CH3CH2I* → C2H5* + I* on ethylbenzene-precovered Ru(0001) (1.3 molecules/nm²), 1.59 nm² cell, PhEt: ethylbenzene
functional: harmonic transition-state theory on r2SCAN+rVV10//rev-vdW-DF2
remark: the same calculation in rev-vdW-DF2 missed its lab check on clean surfaces' barriers
log10(kf/s⁻¹) at 200 °C: 9.9
log10(kf/s⁻¹) at 300 °C: 10.5
log10(kf/s⁻¹) at 400 °C: 10.9
300 °C reverse rate constant per site at unit coverages, log10(k/s⁻¹): -4.3

reaction Rh(CH2CHCHCH2)* + O* → Rh* + CH2CHCH(CH2)O* on Rh(100)
functional: harmonic transition-state theory on rev-vdW-DF2
remark: this method missed its lab check on barriers; an earlier saddle may be higher
log10 of the forward rate constant in s⁻¹ at 200 °C, per site at unit coverages: -6.8
log10 of the forward rate constant in s⁻¹ at 300 °C, per site at unit coverages: -3.5
log10 of the forward rate constant in s⁻¹ at 400 °C, per site at unit coverages: -1.1
300 °C reverse rate constant per site at unit coverages, log10(k/s⁻¹): 4.0

the reaction CHC(CF3)O* → CC(CF3)O* + H* on Ir(100)
functional: harmonic transition-state theory on r2SCAN+rVV10//rev-vdW-DF2
remark: the same calculation in rev-vdW-DF2 missed its lab check on barriers
log10(kf/s⁻¹) at 200 °C: 3.7
log10(kf/s⁻¹) at 300 °C: 5.4
log10(kf/s⁻¹) at 400 °C: 6.6
300 °C reverse rate constant per site at unit coverages, log10(k/s⁻¹): 6.1

ALD surface step MoO2Br2* + B* → MoO2Br* + BBr* on Mo(321) with 16.2 nm⁻² of preadsorbed B, surface cell area 1.11 nm²
functional: harmonic transition-state theory on RPBE//rev-vdW-DF2
remark: it may split as it lands; the search may have missed a lower arrangement of the layer; may be too fast, as any rise to the separated fragments isn't counted
log10 of the forward rate constant in s⁻¹ at 200 °C, per site at unit coverages: 2.7
log10 of the forward rate constant in s⁻¹ at 300 °C, per site at unit coverages: 4.6
log10 of the forward rate constant in s⁻¹ at 400 °C, per site at unit coverages: 5.9

the reaction Ni(acac)2* → Ni(acac)* + acac* on Al/Ni-terminated NiAl(110) precovered with 21.9 Ni per nm², 1.64 nm² cell, acac: acetylacetonate
functional: harmonic transition-state theory on rev-vdW-DF2
remark: this method missed its lab check on clean surfaces' barriers; the program warned about an electronic state; only an estimate, as no saddle converged; may be too fast, as any rise to the separated fragments isn't counted
log10(kf/s⁻¹) at 200 °C: 5.4
log10(kf/s⁻¹) at 300 °C: 7.0
log10(kf/s⁻¹) at 400 °C: 8.1